Simulation summary

monoclinic Hf7TaC6N2 (space group Cm), neutral vacancy on the hafnium sublattice (site 1 of 7), 48 atoms per supercell, pure elements as reference by r²SCAN+SOC (remark: doubtful: it includes the strain energy of another functional's geometry) → E_form 5.76 eV